| Compound | Symmetry | Case | Method | Remark | Result |
|---|---|---|---|---|---|
| (010)-oriented WTiSi$_{2}$ surface | P$\bar{6}$m2 | d$_{slab}$ = 4.5 Å | DFT (LDA) | - | DOS near E$_{F}$ (about ±0.2 eV) 0.975 states/eV per atom |
| (100)-oriented WMnCo$_{2}$P$_{2}$ surface | Pmn2$_{1}$ | d$_{slab}$ = 7.1 Å | DFT (r2SCAN) | - | DOS near E$_{F}$ (about ±0.2 eV) 0.691 states/eV per atom; DOS spin polarization near E$_{F}$ -13.16 %; largest single-site spin moment (m$_{max}$) 3.408 μB |
| LaNi2Ge2 | I4/mmm | - | DFT-PBEsol | - | DOS near E$_{F}$ (about ±0.2 eV) 0.783 states/eV per atom |
| 1T-PtSSe | - | nanosheet, 5-layer-thick film | MS2 | doubtful | DOS near E$_{F}$ (about ±0.2 eV) 0.121 states/eV per atom |
| (10$\bar{1}$0)-oriented HfNbC$_{2}$ surface | R$\bar{3}$m | d$_{slab}$ = 3.7 Å | DFT-PBE | - | DOS near E$_{F}$ (about ±0.2 eV) 0.302 states/eV per atom |
| HfNbW2C3 | #160 | - | DFT (r2SCAN) | - | DOS near E$_{F}$ (about ±0.2 eV) 0.233 states/eV per atom |
| NbPS | Immm | - | DFT-PBE | - | DOS near E$_{F}$ (about ±0.2 eV) 0.612 states/eV per atom |
| SbVS$_{4}$ | P2/m | - | SCAN | doubtful | DOS near E$_{F}$ (about ±0.2 eV) 0.356 states/eV per atom |
| WHfSe$_{4}$ | Cm | nanosheet, 1L | r2SCAN+D3(BJ) | - | DOS near E$_{F}$ (about ±0.2 eV) 0.480 states/eV per atom |
| HfTa2C3 | P-3m1 | - | DFT-PBE | - | DOS near E$_{F}$ (about ±0.2 eV) 0.278 states/eV per atom; G$_{H}$ 215.2 GPa; Hill-averaged Young's modulus 520.2 GPa; elastic constant C$_{11}$ 572.6 GPa; elastic constant C$_{12}$ 139.7 GPa; elastic constant C$_{13}$ 178.0 GPa |
| (111)-oriented Cs$_{2}$TaCl$_{6}$ surface | Fm$\bar{3}$m | d$_{slab}$ = 12.3 Å | DFT (r2SCAN) | - | DOS near E$_{F}$ (about ±0.2 eV) 1.046 states/eV per atom |
| (100)-oriented Hf$_{5}$C$_{2}$N$_{3}$ surface | R$\bar{3}$m | d$_{slab}$ = 8.4 Å | DFT-PBE | - | DOS near E$_{F}$ (about ±0.2 eV) 0.454 states/eV per atom |
| (11$\bar{2}$0)-oriented RuIr surface | P$\bar{6}$m2 | d$_{slab}$ = 4.1 Å | DFT-PBEsol | - | DOS near E$_{F}$ (about ±0.2 eV) 1.821 states/eV per atom |
| MoVS4 | Pmmn | sheet, 1 layer | PBE+D3(BJ) | - | DOS near E$_{F}$ (about ±0.2 eV) 0.539 states/eV per atom |
| ThCd2 | P6/mmm | (11-20) surface, 12.6 Å film | DFT (r2SCAN) | doubtful | DOS near E$_{F}$ (about ±0.2 eV) 0.963 states/eV per atom |
| (001)-oriented rutile RuO$_{2}$ surface | - | d$_{slab}$ = 6.2 Å | DFT-PBE | - | DOS near E$_{F}$ (about ±0.2 eV) 0.573 states/eV per atom |